Calculated properties

Si(100)-(2×1):H with one H per dimer atom, reaction Si-H* + Mo(NtBu)2(NMe2)2 → Si-Mo(NtBu)2(NMe2)* + HNMe2 (Mo(NtBu)2(NMe2)2 = bis(tert-butylimido)bis(dimethylamido)molybdenum), lateral cell area 2.36 nm², under 10 Pa of gas / transition-state theory on ωB97M-V//r2SCAN+rVV10 (remark: r2SCAN+rVV10 missed its lab check on sticking probabilities; a higher saddle may lie on the way) / lg(r_net / s⁻¹) per site, competing pathways excluded, T = 150 °C: -3.0 / lg(r_net / s⁻¹) per site, competing pathways excluded, T = 250 °C: -2.9 / lg(r_net / s⁻¹) per site, competing pathways excluded, T = 350 °C: -2.8 / lg(r_net / s⁻¹) per site, competing pathways excluded, T = 450 °C: -2.7
bare W(110), reaction Y(MeCp)3 → C18H20Y* + H* (by C-H scission; Y(MeCp)3 = tris(methylcyclopentadienyl)yttrium) at a full inhibitor layer of aniline (bound by aniline → C6H6N* + ½ H2; 2.7 per nm²), less one molecule per cell,, 1.48 nm² cell, gas at 10 Pa / transition-state theory on optB88-vdW//r2SCAN+rVV10 (remark: not checked against measurements; an unconfirmed saddle; assumes that the H is carried off; with estimated vibrations) / lg(r_net / s⁻¹) per site, competing pathways excluded, T = 150 °C: 4.2 / lg(r_net / s⁻¹) per site, competing pathways excluded, T = 250 °C: 4.1 / lg(r_net / s⁻¹) per site, competing pathways excluded, T = 350 °C: 4.1